compound  case  method  shortest C–Ru bond length between adsorbate and surface [Å]  length of the longest Ru-C bond within the adsorbed species [Å]  maximum C–C bond distance in the adsorbate [Å]
RuCp2 adsorbed on Ru(0001) precovered with 7.5 H per nm²  simulation cell of 1.59 nm² in the surface plane  rev-vdW-DF2  2.38  2.21  1.46